- RuCu2 (space group I4/mmm), (001) surface, 5.8 Å film: DFT-PBEsol theoretical band gap 0.00 eV
- trigonal Hf3S3Te2Se (space group #157), 2D form, layer count 2: DFT-r2SCAN ionization potential 5.09 eV
- rhombohedral manganese monoxide (space group #166), neutral Mn monovacancy (V_Mn), 28-atom supercell: DFT-r2SCAN mean outward shift of the defect site's first shell of neighbours 0.234 Å, largest shift of a host atom 0.248 Å
- monoclinic CoNiGeSi(010) surface (space group #11), film 8.1 angstroms in thickness: DFT-PBE mean distance to the nearest neighbour 2.261 Å, distance between the film's outermost nuclei 6.576 Å, shortest distance between two atoms 2.209 Å